Crystal  System  Method  Remark  l = 0 component of the spin population in the atom's PAW augmentation sphere [electrons]  l = 1 projected spin population in the atom's PAW augmentation sphere [electrons]
amorphous ternary oxide containing indium and gallium in a mole ratio of 3 to 1  O atom (neighbours In at 2.01 Å (which has 4 O), In at 2.13 Å (6 O), In at 2.23 Å (6 O); 2.6 Å from the defect) at an O vacancy (charge +1; the missing O was bonded to 4 In; nearest metals In at 2.2 Å, In at 2.3 Å, In at 2.3 Å, In at 2.4 Å and In at 3.6 Å)  HSE06 on r2SCAN geometries  a learned potential made the glass; it may ionize in a larger cell; this form is never the stable one in HSE06  0.005  0.032